wurtzite beryllium oxide, ε_[1$\bar{1}$00] = -3.6%, uniaxial by MS1 => electron effective mass m* 0.59 m_e
cubic calcium fluoride, -1.5% (110) biaxial strain by PBEsol => electron effective mass m* 0.55 m_e
NiTa$_{2}$Cl$_{12}$ (P$\bar{1}$, no. 2), uniaxial [100] strain of -3.6%, laterally clamped by rVV10 (remark: doubtful) => electron effective mass m* 3.90 m_e
hexagonal yttrium oxide (P$\bar{3}$m1, no. 164), uniaxial [1$\bar{1}$00] strain of -3.6%, laterally clamped by HSE06 => electron effective mass m* 0.76 m_e
MoS$_{3}$ (molybdenum trisulfide) (Pnma, no. 62), -1.2% (001) biaxial strain by non-SCC DFTB+LJ (tight binding) (remark: doubtful) => electron effective mass m* 1.93 m_e
LiBaPb$_{3}$B$_{3}$N$_{6}$ (R$\bar{3}$m, no. 166) by r²SCAN => electron effective mass m* 0.43 m_e
MgMn$_{5}$Te$_{6}$ (P3m1, no. 156) by PBEsol (remark: doubtful: the gap is so narrow that the bands may be inverted) => electron effective mass m* 2.46 m_e
FrRbK$_{2}$Cl$_{4}$ (P2/m, no. 10) by PBEsol => electron effective mass m* 0.41 m_e
C$_{3}$H$_{3}$N$_{7}$O$_{3}$ (P$\bar{1}$, no. 2), +0.8% (100) biaxial strain by HSE06+D3 => electron effective mass m* 8.01 m_e
SiO$_{2}$ (silica) (P6$_{3}$22, no. 182), ε_[0001] = -2.4%, uniaxial by PBEsol => electron effective mass m* 0.57 m_e [measured: SiO2 (amorphous): electron mass 0.5 m_e (film, tunnelling effective mass, thermally grown thin oxide, Fowler-Nordheim tunnelling)]
AuGaS$_{2}$ (I$\bar{4}$2d, no. 122) by r²SCAN => electron effective mass m* 0.08 m_e
Li$_{2}$AgTaSe$_{2}$S$_{2}$ (Fmm2, no. 42) by r²SCAN => electron effective mass m* 0.55 m_e
SrC4O4 (I41/amd) by MS0 => electron effective mass m* 2.73 m_e
Na$_{2}$PtS$_{2}$ (Immm, no. 71), ε_[010] = +1.6%, uniaxial by HSE06 (remark: doubtful) => electron effective mass m* 0.41 m_e
chalcopyrite CuBSe$_{2}$, external pressure of 12 GPa by MS-PBEl => electron effective mass m* 0.40 m_e
K$_{2}$LiAg$_{3}$V$_{2}$O$_{8}$ (P$\bar{4}$, no. 81), +1% (001) biaxial strain by PBEsol => electron effective mass m* 0.91 m_e